DFT results

| Crystal | Symmetry | Functional | ρ_calc [g/cm3] | Mean nearest-neighbour (NN) spacing [Å] | Unit cell dimension a [Å] | Cell parameter along the c axis [Å] | Mean bond length between the Rh site and its 12 nearest neighbours [Å] |
|---|---|---|---|---|---|---|---|
| NbRh2Co | P4/mmm | GGA-PBEsol | 11.08 | 2.661 | 3.783 | 3.744 | 2.666 |